Computed values

HSE run on β-Si3N4 (space group P63/m), interstitial O, charge +1, spin 1/2, about C1 symmetry, nucleus: Si with 4 N at 1.69 to 1.80 Å, 1.8 Å from the atom with the most spin, the lower in isotropic coupling's size of 2 such (remark: the isotropic part lacks core polarization) finished: principal ²⁹Si hyperfine value (smallest in size) = 14.0 MHz, principal ²⁹Si hyperfine value (middle in size) = 15.7 MHz, principal ²⁹Si hyperfine value (largest in size) = 16.8 MHz
LDA run on rutile TiO2 with 2 Sc for Ti and 1 Mo for Ti in 8 formula units, lowest arrangement found, stress-free, space group Imm2, the ideal rutile cell's axes a ≤ b (remark: not checked against measurements; the cell is polar, so this may be a frozen ferroelectric's response; undoped rutile TiO2 comes out much too soft; includes local shifts around the defects) finished: ionic polarization from formal charges = 14.6 μC/cm²
RPBE//r²SCAN+rVV10 run on S adsorbed on clean Mo(100), coverage 15.2 nm⁻², reaction S(g) → S(surface), 0.79 nm² cell (remark: r2SCAN+rVV10 missed its lab check; a rebuilt layer, which a real surface needn't reach; r2SCAN+rVV10's magnetism here may be an artefact) finished: mean reaction energy (from zero up to this coverage) = -4.63 eV
GGA-PBEsol run on rutile TiO2 with 1 Ti replaced by Mg and 1 oxygen vacancy in a supercell of 8 formula units, lowest arrangement found, stress-free, space group Cm, the ideal rutile cell's axes a ≤ b, single domain at 0 K and fixed strain (remark: the same calculation in r2SCAN+rVV10 missed its lab check; the cell is polar, so this may be a frozen ferroelectric's response; undoped rutile TiO2 comes out much too soft) finished: permittivity between fields of ±1 MV/cm (along c) = 119, polarization induced by 1 MV/cm (along c, in the stiffer sense) = 10.31 μC/cm², energy density stored at 1 MV/cm (along c, in the stiffer sense) = 4.79 J/cm³, polarization induced by 1 MV/cm (along c, in the softer sense) = 10.64 μC/cm², energy density stored at 1 MV/cm (along c, in the softer sense) = 4.97 J/cm³